Computed values

| Crystal | Space group | Functional | Mass per unit volume [g/cm3] | Energy relative to competing phases [meV per atom] |
|---|---|---|---|---|
| AlCoLaO₆Y | Pc | r2SCAN+U | 6.40 | 33 |